DFT results

- gas-phase ion-pair formation e⁻ + SiCpF3 → SiF3⁻ + Cp⁺ + e⁻: B2GP-PLYP-D3(BJ)//ωB97X-D3(BJ) (remark: not checked against measurements) thermochemical reaction threshold ΔE(0 K) 9.36 eV
- gas-phase dissociative ionization e⁻ + SiH(NEt2)2 → Si(NEt2)2 + H⁺ + 2 e⁻: B2GP-PLYP-D3(BJ)//ωB97X-D3(BJ) (remark: not checked against measurements) thermochemical reaction threshold ΔE(0 K) 15.45 eV
- gas-phase dissociative electron attachment e⁻ + ZnMe(OMe) → ZnMe + OCH3⁻: r2SCAN-D4//ωB97X-D3(BJ) (remark: not checked against measurements) thermochemical reaction threshold ΔE(0 K) 2.13 eV
- gas-phase dissociative electron attachment e⁻ + GeMeF2 → GeF2⁻ + CH3: r2SCAN-D4//ωB97X-D3(BJ) (remark: not checked against measurements) thermochemical reaction threshold ΔE(0 K) 0.16 eV
- gas-phase dissociative electron attachment e⁻ + SiMe2(SiH3) → SiMe(SiH3) + CH3⁻: B2GP-PLYP-D3(BJ)//ωB97X-D3(BJ) (remark: not checked against measurements) thermochemical reaction threshold ΔE(0 K) 2.90 eV
- gas-phase dissociative electron attachment e⁻ + InH2(OSiMe3) → InH2⁻ + OSiMe3: PBE0-D3(BJ)//ωB97X-D3(BJ) (remark: not checked against measurements) thermochemical reaction threshold ΔE(0 K) 2.62 eV
- gas-phase dissociative ionization e⁻ + SnMe3(dmae) → SnMe3⁺ + dmae + 2 e⁻, dmae: 2-dimethylaminoethoxo: B2GP-PLYP-D3(BJ)//ωB97X-D3(BJ) (remark: not checked against measurements) thermochemical reaction threshold ΔE(0 K) 10.02 eV
- dissociative electron attachment to gas-phase PFCl yielding PCl⁻ + F: CCSD(T)//ωB97X-D3(BJ) (remark: not checked against measurements) thermochemical reaction threshold ΔE(0 K) 3.65 eV
- the gas-phase ion-pair formation e⁻ + BMe2(NCO) → BMe2⁺ + NCO⁻ + e⁻: ωB97M-V//ωB97X-D3(BJ) (remark: not checked against measurements) thermochemical reaction threshold ΔE(0 K) 8.28 eV
- gas-phase ion-pair formation e⁻ + Al(acac) → Al⁺ + acac⁻ + e⁻, acac: acetylacetonato: CCSD(T)//ωB97X-D3(BJ) (remark: not checked against measurements) thermochemical reaction threshold ΔE(0 K) 8.37 eV
- NH2⁻ + ZnCl fragmentation channel in DEA to gaseous ZnCl(NH2): ωB97M-V//ωB97X-D3(BJ) (remark: not checked against measurements) thermochemical reaction threshold ΔE(0 K) 2.84 eV
- gas-phase ion-pair formation e⁻ + CrO2Me2 → Cr(O)Me2⁺ + O⁻ + e⁻: CCSD(T)//ωB97X-D3(BJ) (remark: not checked against measurements; some of this molecule's thresholds have a large triples correction; spin-contaminated) thermochemical reaction threshold ΔE(0 K) 12.53 eV
- dipolar dissociation (DD) channel e⁻ + C2H5Cl → H⁻ + [CH3CHCl]⁺ + e⁻ (gas phase), parent molecule: chloroethane: PBE0-D3(BJ)//ωB97X-D3(BJ) (remark: not checked against measurements) thermochemical reaction threshold ΔE(0 K) 11.23 eV
- reaction AlOF2(g) + e⁻ → AlF2⁺(g) + O(g) + 2e⁻: r2SCAN-D4//ωB97X-D3(BJ) (remark: not checked against measurements) thermochemical reaction threshold ΔE(0 K) 13.36 eV
- gas-phase dissociative ionization e⁻ + ZrF2(NMe2)2 → ZrF(NMe2)2 + F⁺ + 2 e⁻: ωB97M-V//ωB97X-D3(BJ) (remark: not checked against measurements) thermochemical reaction threshold ΔE(0 K) 24.17 eV
- gas-phase dissociative electron attachment e⁻ + TeEtCl → TeCl⁻ + C2H5: PBE0-D3(BJ)//ωB97X-D3(BJ) (remark: not checked against measurements) thermochemical reaction threshold ΔE(0 K) -0.12 eV